| Compound | Method | Energy relative to the starting structure [eV] |
|---|---|---|
| Si: silicon with 2 Al and 1 As added, and 1 Si removed, in charge state +2, structure 5f7b4d | PBEsol | -0.13 |